Formula & Symmetry & Case & Functional & Mean outward displacement of first-shell atoms from the defect site [angstrom] & Largest displacement of a host atom [angstrom] \\
\hline
Ta-Nb-Ru compound TaNb$_2$Ru$_9$ & P4/mmm, tetragonal & neutral Ru-site vacancy (site 3 of 4), calculated in a cell of 24 atoms & GGA-PBE & -0.041 & 0.084 \\
KNaSb2O6 & R3 & neutral Na-on-K antisite, 40-atom cell & GGA-PBE & -0.058 & 0.086 \\
Pt2Al3 & P-3m1 & neutral Pt vacancy, 45-atom cell & r²SCAN & -0.013 & 0.100 \\
tungsten sulfide selenide (WSeS) & P$\bar{6}$m2, hexagonal & neutral antisite Se on the W sublattice (next to 6 Se), calculated in a cell of 24 atoms & PBE+D3(BJ) & 0.130 & 0.203 \\
TiNbSi$_4$ (titanium niobium silicide) & F222, orthorhombic & neutral Si-site vacancy (10-fold site), calculated in a cell of 36 atoms & GGA-PBEsol & -0.030 & 0.120 \\
AlIn$_3$O$_6$ (aluminum indium oxide) & R3, rhombohedral & neutral In-site vacancy (site 3 of 3), calculated in a cell of 40 atoms & GGA-PBE & 0.151 & 0.338 \\
HgCdS$_2$ (mercury cadmium sulfide) & Cm, monoclinic & neutral Hg-site vacancy (site 2 of 3), calculated in a cell of 36 atoms & GGA-PBE & -0.107 & 0.163 \\
A-type yttrium sesquioxide & P$\bar{3}$m1, trigonal & neutral O-site vacancy (4-fold site), biaxial ε$_∥$ = +1% on (0001), 30 atoms/cell & GGA-PBE & 0.003 & 0.061 \\
Rb$_4$GeS$_4$ & P$\bar{4}$3m, cubic & neutral S-site vacancy, calculated in a cell of 36 atoms & GGA-PBEsol & -0.092 & 0.289 \\
Co-Fe compound Co$_3$Fe & Pm$\bar{3}$m, cubic & neutral antisite Fe on the Co sublattice, calculated in a cell of 32 atoms & GGA-PBEsol & 0.016 & 0.030 \\
C1b MnPtSb & - & neutral Mn-site vacancy, calculated in a cell of 24 atoms & GGA-PBE & 0.073 & 0.073 \\
Ga2SeS & P-3m1 & neutral Ga vacancy (site 4 of 4), 48-atom cell & PBE+D3(BJ) & -0.649 & 1.188 \\
Ta-Ag-Al compound Ta$_2$AgAl$_5$ & P4/mmm, tetragonal & neutral Al-site vacancy (next to 8 Al and 4 Ta), calculated in a cell of 32 atoms & r²SCAN & -0.012 & 0.057 \\
TaWC (tantalum tungsten carbide) & P3m1, trigonal & neutral Ta-site vacancy, calculated in a cell of 27 atoms & r²SCAN & 0.030 & 0.078 \\
Sn2GeSi5 & P-42m & neutral Sn-on-Ge antisite, 32-atom cell & r²SCAN & 0.141 & 0.142 \\
Co$_3$NiSi$_8$ (cobalt nickel silicide) & Pm$\bar{3}$m, cubic & neutral Co-site vacancy, calculated in a cell of 24 atoms & GGA-PBE & -0.035 & 0.036 \\
BiSb$_3$SeTe$_5$ & Cm, monoclinic & neutral Te-site vacancy (site 4 of 5), calculated in a cell of 30 atoms & PBE+D3(BJ) & -0.154 & 0.256 \\
wolfram (W) & - & neutral vacancy, calculated in a cell of 32 atoms & GGA-PBE & -0.026 & 0.026 \\
tantalum digermanide (TaGe$_2$) & P3$_2$12, trigonal & neutral Ge-site vacancy, calculated in a cell of 27 atoms & r²SCAN & -0.049 & 0.234 \\
InAlP2 & P-4m2 & neutral In-on-P antisite, 32-atom cell & GGA-PBEsol & 0.163 & 0.314 \\
GeSi$_3$O$_8$ & C2/m, monoclinic & neutral O-site vacancy (site 3 of 3), calculated in a cell of 36 atoms & DFT-LDA & -0.007 & 0.165 \\
MnZnO$_2$ (manganese zinc oxide) & P1, triclinic & neutral Zn-site vacancy (site 2 of 2), calculated in a cell of 32 atoms & GGA-PBE & 0.347 & 0.403 \\
In$_3$Ga$_2$AlN$_6$ (indium gallium aluminum nitride) & P3m1, trigonal & neutral N-site vacancy (site 2 of 6), calculated in a cell of 36 atoms & GGA-PBE & -0.077 & 0.159 \\
B2 MgSc & Pm-3m & neutral Mg vacancy, 32-atom cell & r²SCAN & -0.087 & 0.087 \\
MnRh$_2$O$_4$ (manganese rhodium oxide) & Fd$\bar{3}$m, cubic & neutral O-site vacancy, calculated in a cell of 28 atoms & GGA-PBEsol & -0.140 & 0.254 \\
GeSi$_2$O$_6$ & C2, monoclinic & neutral antisite Ge on the Si sublattice, calculated in a cell of 36 atoms & r²SCAN & 0.112 & 0.173 \\
CdHgSSe & R3m, rhombohedral & neutral Se-site vacancy, calculated in a cell of 28 atoms & DFT-LDA & -0.392 & 0.735 \\
Hg-Li compound Hg$_3$Li & P6$_3$/mmc, hexagonal & neutral Hg-site vacancy, calculated in a cell of 24 atoms & GGA-PBE & -0.094 & 0.343 \\
AlPO4 & I-4 & neutral Al-on-P antisite, under -1% of biaxial strain in the (001) plane, 30-atom cell & GGA-PBEsol & 0.182 & 0.279 \\
Hf2SSe2Te & P3m1 & neutral Hf vacancy (next to 3 Se and 3 Te), 24-atom cell & r2SCAN+D3(BJ) & 0.102 & 0.419 \\
Sc3Y2N5 & I4/mmm & neutral N vacancy (next to 6 Sc), 50-atom cell & GGA-PBE & 0.113 & 0.115 \\
Mg2Cd4ZnHgTe8 & Imm2 & neutral Mg vacancy (site 1 of 2), 32-atom cell & GGA-PBE & -0.153 & 0.215 \\